| Formula | Symmetry | System | Theory | Quadrupole coupling eQVzz/h of ⁶⁹Ga [MHz] | Net spin on the atom (in its Voronoi cell) [electrons] |
|---|---|---|---|---|---|
| wurtzite GaN | P63mc | interstitial Mo, charge +3, spin 3/2, about Cs symmetry, nucleus: Ga with 4 N at 1.81 to 2.07 Å and 1 Mo at 2.44 Å, 2.44 Å from the atom with the most spin, mean of 2 alike | r2SCAN on HSE06 geometries | -63.8 | 0.028 |